First-principles data

rev-vdW-DF2//r²SCAN+rVV10 run on fluorinated m-HfO2(-111) with 18.3 F/nm², reaction Hf(OCH3)* + 3 F* → Hf vacancy + HfF3(OCH3)(g) at a top Hf atom (originally bonded to 6 F; already out on the surface, 6.3 Å from its lattice site), restructured surface, 1.31 nm² supercell (remark: not checked against measurements; includes a rearrangement of the surface; the surface has many rebuilt forms, and lower ones may exist; the surface is metastable, as it has a lower form) finished: E_des(etch product) = 2.11 eV